Calculated properties

Ti3VO8 (C2/m) (+3% uniaxial strain along [010]) was studied in PBE, where its largest atomic spin magnetic moment equals 0.795 Bohr magnetons.
Within PBE, K6TaNbS16 (C2) is found to have a harmonic average of the effective mass of holes over crystal directions of 1.756 m₀.